Formula; Space group; System; Theory; Remark; Initial-state Y 3d binding-energy shift from the perfect crystal (one atom 3.0 Å from the defect's centre) [eV]; Initial-state Y 3d binding-energy shift from the perfect crystal (one atom 3.4 Å from the defect's centre) [eV]; Initial-state Y 3d binding-energy shift from the perfect crystal (one atom 3.6 Å from the defect's centre) [eV]; Initial-state Y 3d binding-energy shift from the perfect crystal (one atom 3.7 Å from the defect's centre, the lower in value of 2 sorts there) [eV]; Initial-state Y 3d binding-energy shift from the perfect crystal (one atom 3.7 Å from the defect's centre, the higher in value of 2 sorts there) [eV]; Initial-state Y 3d binding-energy shift from the perfect crystal (one atom 4.3 Å from the defect's centre) [eV]
cubic Y2O3; Ia-3; Al on Y's site next to N on O's site, charge +3, on the Y site with 6 O at 2.25 to 2.33 Å; r2SCAN meta-GGA; such values missed their lab check, which had only other elements; 1.01; 0.95; 0.89; 0.82; 1.03; 0.80